Computed values

Q: What does PBEsol give for rhombohedral Ta6Al7 (space group R-3m)?
A: The electronic density of states near the Fermi level (within about 0.4 eV) is 0.586 states/eV per atom.

Task: estimate the PBEsol result for cubic WPt7 (space group Fm-3m).
Answer: K_0 299 GPa

Task: estimate the LDA result for UCuP2 (space group P4/nmm).
Answer: electronic density of states near the Fermi level (within about 0.2 eV) 1.564 states/eV per atom, spin polarisation near the Fermi level 69.10 % and maximum spin magnetic moment on a single atom 1.566 μB

Q: What does rVV10 give for trigonal TiSn3SSe7 (space group P3m1)?
A: The mean atomic volume is 26 Å^3/atom.